Computed values

Calculations on a free-standing 1.9 nm thick (110) film of RuAl (Pm-3m) (9 atomic layers, with 7.9 H atoms/nm² adsorbed in an ordered layer on the top face, 300 K, current along [1-10]) with r2SCAN meta-GGA (remark: not checked against measurements; a slightly lower magnetic state may exist) yield a width-normalised ballistic conductance for a chemical potential shift of -0.2 eV of 23.6 G₀/nm, a width-normalised ballistic conductance for a chemical potential shift of -0.1 eV of 22.5 G₀/nm, a width-normalised ballistic conductance for a chemical potential shift of +0.1 eV of 18.9 G₀/nm and a width-normalised ballistic conductance for a chemical potential shift of +0.2 eV of 16.4 G₀/nm.
With PBEsol on rescaled r2SCAN geometries, we obtain for a free-standing 0.46 nm thick (111) film of TiAl (P4/mmm) (indices of the four-atom cell, 2 atomic layers, 300 K, current along [11-2]) (remark: not checked against measurements; a lower magnetic state may have been missed) a width-normalised ballistic conductance for a chemical potential shift of -0.2 eV of 4.21 G₀/nm, a width-normalised ballistic conductance for a chemical potential shift of -0.1 eV of 4.03 G₀/nm, a width-normalised ballistic conductance for a chemical potential shift of +0.1 eV of 3.95 G₀/nm and a width-normalised ballistic conductance for a chemical potential shift of +0.2 eV of 4.37 G₀/nm.
Calculations on a substrate-free layer, 1.24 nm thick, parallel to the (010) plane of Si2 Ti1 (Fddd) (with a the shortest axis and c the longest, 18 atomic layers, both faces Si-terminated and cut 0.72 Å above the next Ti layer, 300 K, current along [100]) with PBEsol on rescaled r2SCAN geometries (remark: not checked against measurements) yield a width-normalised ballistic conductance for a chemical potential shift of -0.2 eV of 10.0 G₀/nm, a width-normalised ballistic conductance for a chemical potential shift of -0.1 eV of 9.74 G₀/nm, a width-normalised ballistic conductance for a chemical potential shift of +0.1 eV of 8.41 G₀/nm and a width-normalised ballistic conductance for a chemical potential shift of +0.2 eV of 6.66 G₀/nm.
Calculations on a substrate-free layer, 1.53 nm thick, parallel to the (111) plane of Co1 Si2 (Fm3̄m) (15 atomic layers, both faces Si-terminated and cut 0.77 Å above the next Co layer, 300 K, current along [1-21]) with PBEsol on rescaled r2SCAN geometries (remark: not checked against measurements) yield a width-normalized ballistic conductance of 15.4 G₀/nm, a specific ballistic conductance Gb/A of 0.779 ×10¹⁵ S/m², a bulk-normalized ballistic conductance per area of 0.952 and a σ/σ_bulk in the constant relaxation time approximation with τ = τ_bulk of 0.794.
Calculations on a free-standing 0.83 nm thick (100) film of IrSi (Pnma) (9 atomic layers, both faces Si-terminated and cut 1.00 Å above the next Ir layer, 300 K, current along [001]) with r2SCAN meta-GGA (remark: not checked against measurements) yield a width-normalized ballistic conductance of 5.90 G₀/nm, a specific ballistic conductance Gb/A of 0.549 ×10¹⁵ S/m², a bulk-normalized ballistic conductance per area of 1.73 and a σ/σ_bulk in the constant relaxation time approximation with τ = τ_bulk of 1.62.
Calculations on a free-standing 1.35 nm thick (110) film of W (Im-3m) (6 atomic layers, 300 K, current along [001]) with PBEsol on rescaled r2SCAN geometries (remark: not checked against measurements) yield a width-normalised ballistic conductance for a chemical potential shift of -0.2 eV of 20.9 G₀/nm, a width-normalised ballistic conductance for a chemical potential shift of -0.1 eV of 20.5 G₀/nm, a width-normalised ballistic conductance for a chemical potential shift of +0.1 eV of 21.9 G₀/nm and a width-normalised ballistic conductance for a chemical potential shift of +0.2 eV of 23.4 G₀/nm.
Calculations on a substrate-free layer, 1.08 nm thick, parallel to the (010) plane of Pt1 Si1 (Pnma) (6 atomic layers, 300 K, current along [001]) with r2SCAN meta-GGA (remark: not checked against measurements) yield a width-normalised ballistic conductance for a chemical potential shift of -0.2 eV of 3.42 G₀/nm, a width-normalised ballistic conductance for a chemical potential shift of -0.1 eV of 4.42 G₀/nm, a width-normalised ballistic conductance for a chemical potential shift of +0.1 eV of 4.92 G₀/nm and a width-normalised ballistic conductance for a chemical potential shift of +0.2 eV of 5.04 G₀/nm.
With RPBE on rescaled r2SCAN geometries, we obtain for a free-standing 1.84 nm thick (111) film of Al (Fm-3m) (8 atomic layers, 300 K, current along [1-21]) (remark: not checked against measurements) a width-normalized ballistic conductance of 30.3 G₀/nm, a specific ballistic conductance Gb/A of 1.25 ×10¹⁵ S/m², a bulk-normalized ballistic conductance per area of 0.843 and a σ/σ_bulk in the constant relaxation time approximation with τ = τ_bulk of 0.694.